Simulation summary

When Nb<sub>3</sub>Mo<sub>3</sub>AgAl (Pmm2, orthorhombic) is calculated with PET-OMat-S (machine-learned potential), the frequency of the lowest Γ-point optical mode (negative values denote imaginary frequencies) is 82.77 cm^-1.
We ran EAM (force field) on ordered W<sub>0.5</sub>Mo<sub>0.5</sub> (Cmmm, orthorhombic) (-2% (100) biaxial strain) and found that its frequency of the lowest Γ-point optical mode (negative values denote imaginary frequencies) is 157.2 cm^-1.